Compound & Space group & Case & Functional & Remark & Result & measured \\
\hline
KYS$_2$ & R$\bar{3}$m & - & DFT (PBE) & - & frequency of the lowest Γ-point optical mode (negative values denote imaginary frequencies) 100.2 cm-1 & - \\
LuYAl2O6 & #225 & on the lattice of LaYAl2O6 & DFT (PBEsol) & - & electron effective mass m* 0.46 mₑ & - \\
GeSi3 & Pmm2 & at 1 GPa & DFT (PBE) & - & calculated E$_g$ (direct) 0.610 eV & - \\
AlGa3B4N4As4 & P-6m2 & - & r2SCAN+rVV10 & doubtful: the gap is so narrow that the bands may be crossed or inverted & calculated E$_g$ (direct) 0.407 eV & - \\
ordered Ta$_{0.75}$Nb$_{0.25}$C & Pm$\bar{3}$m & +2.4% biaxial strain in the (001) plane & DFT (PBE) & - & total DOS at the Fermi energy 0.349 states/eV per atom; mean biaxial stress (tension positive) 14.65 GPa & - \\
YScO3 & P63/mmc & - & DFT (PBE) & - & a-axis length 3.582 Å; c-axis length 12.39 Å; crystal density 4.388 g/cc; average nearest-neighbour interatomic distance 2.119 Å; smallest first-neighbour distance of yttrium 2.306 Å; longest Y bond length in the first coordination shell 2.306 Å & YScO3 (perovskite, Pnma): density 4.931 g/cm³ (from unit-cell volume) \\
TiO2 & Fm-3m & on the lattice of ZrO2 & GW (G₀W₀@PBE) & - & calculated E$_g$ (direct) 2.223 eV & unstrained TiO2 (anatase, I41/amd): smallest direct gap 3.5 eV \\
In$_2$GaAlAs$_4$ & P3m1 & - & GFN1-xTB (tight binding) & - & mean atomic volume 24.7 Å³/atom & - \\
Ca2CoCrO5 & Cc & - & PBE+U & - & net spin moment 0.00 μ_B/atom & - \\
HfGeSi2O8 & Pm & - & DFT (PBEsol) & - & electron effective mass m* 0.58 mₑ & - \\
TaVCN & P3m1 & - & DFT (PBEsol) & - & elastic modulus C$_{13}$ 132.0 GPa; elastic modulus C$_{33}$ 833.9 GPa; elastic modulus C$_{44}$ 163.7 GPa & - \\
InAl$_2$GaS$_6$ & R3 & +3.6% biaxial strain in the (11-20) plane & HSE06@PBE & - & calculated E$_g$ (direct) 2.363 eV & - \\
ilmenite CdSnO$_3$ & - & - & DFT (PBEsol) & doubtful: it includes the strain energy of another functional's geometry & formation energy per atom -1.55 eV atom⁻¹ & - \\
ordered Mg$_{0.25}$Zn$_{0.75}$Se & R3m & - & DFT-LDA & - & mean atomic volume 22.8 Å³/atom & - \\
Pb$_2$VO$_2$F$_5$ & P$\bar{1}$ & - & PBE+U & - & formation energy per atom -2.62 eV atom⁻¹ & - \\
ordered Ta$_{0.25}$Nb$_{0.75}$P & Pm & - & DFT (PBE) & - & frequency of the lowest Γ-point optical mode (negative values denote imaginary frequencies) 71.21 cm-1 & - \\